First-principles data

a Ga vacancy near the HfO2/GaAs(110) interface (interface 2, lower (110) surface of GaAs adjoining HfO2: site 1.1 Å within GaAs, bonded to 3 As + 1 O) was studied in hybrid DFT (HSE06) (remark: one site in one model; one charge is only metastable; the defect moves or rebonds away from this site; this method missed its lab check; includes rebonding), where its E_T,vert(+1→0) − E_V(GaAs) equals 0.76 eV, its structural relaxation energy after vertical charging, q = +1 to q = 0 equals 0.82 eV and its mass-weighted structural difference between the equilibrium geometries in charge states +1 and 0 equals 10.7 amu^½ Å.

PtF6(g) + Al(CH3)3(g) → Pt(s) + AlF3(g) + 3 CH3F(g) was studied in ωB97M-V with measured sublimation enthalpies (remark: this method missed its lab check), where its reaction enthalpy at 298 K equals -13.42 eV.

Within DFT-PBEsol, perovskite BaZrO3 with 1 Ba replaced by La and 1 O by N in a supercell of 8 formula units (zero-stress geometry in P1, lowest-energy atomic arrangement found, axes chosen so that a_pc ≤ b_pc ≤ c_pc) (remark: the same calculation in PBEsol on the r2SCAN+rVV10 structure missed its lab check) is found to have an ε_∞ along a of 5.09, an ε^∞_bb of 5.09 and an optical dielectric constant along the c axis of 5.33.

Within hybrid DFT (HSE06), Zn substituting for Ga adjacent to Be substituting for Ga in beta-Ga2O3 (ground-state structure at each charge state q) (remark: the pair may not be bound; not checked against measurements) is found to have a relaxation volume ΔV_rel of the -2 charge state, Fermi energy at the valence band edge of -2.2 Å3, a relaxation volume in charge state -2 with the Fermi level at the conduction band minimum of -17.0 Å3, a ∂E^f/∂ε_biax, (001) plane, tensile ε > 0, q = -2, E_F = VBM of 29 meV/% and a strain derivative of the defect formation energy under uniaxial tension along [100], charge state -2, Fermi level at the VBM of -9 meV/%.

wurtzite AlN with Ca on 16.7% of the cation sites and Hf on 16.7% of the cation sites ((0001) film at +3% biaxial strain, one quasi-random Al32Ca8Hf8N48 cell, lowest unconstrained path found for polarization reversal in 48 formula units) was studied in HSE06 on r2SCAN+rVV10 geometries, where its theoretical band-gap energy (at the transition state) equals 3.20 eV.

the dissociation of adsorbed NH2 into adsorbed NH and H on Ir(100) was studied in optB88-vdW//rev-vdW-DF2 (remark: the same calculation in rev-vdW-DF2 missed its lab check), where its forward activation barrier from the adsorbed reactant equals 1.30 eV.

Within RPBE//rev-vdW-DF2, the elementary step Al(N(CH3)2)Br* → AlBr* + N(CH3)2* on Al-terminated D0_23 ZrAl3(110) is found to have a forward activation barrier from the adsorbed reactant of 0.79 eV.

The Ga vacancy adjacent to Si substituting for Ga in zincblende GaP (charge -1, spin 1/2, about C1 symmetry, nucleus: P with 4 Ga at 2.36 to 2.40 Å, 3.84 Å from the atom with the most spin) was studied in hybrid DFT (HSE06), where its integrated spin magnetization in the atom's Voronoi volume equals 0.043 electrons, its spin-up minus spin-down s occupation in the atom's PAW sphere equals 0.002 electrons and its N_p↑ − N_p↓ in the atom's PAW sphere equals 0.026 electrons.